Calculated properties

At the PBE+U level, Co6Y2Ba4O13 (Fmmm, orthorhombic) shows a volume of 14.6 Å³/atom.
According to HSEsol, Sn2Hf4SiGeO16 (P-4m2, tetragonal) has a computed band gap of 4.87 eV.
According to r²SCAN, Au3Ag2In2Sn3 (Pm) has a lattice constant a of 5.817 Å, a lattice constant b of 4.103 Å, a lattice constant c of 9.931 Å, a density of 10.19 g/cm³, a mean distance to the nearest neighbour of 2.858 Å and a β of the conventional cell of 106.9 °.
At the GGA-PBEsol level, Ti3HfO8 (C2/m, monoclinic) (+1% biaxial strain in the (100) plane) shows a hole mass (harmonic mean over directions) of 2.491 m_e, an energy relative to the unstrained cell of 2.072 meV/atom and a mean in-plane stress, positive in tension of 3.241 GPa.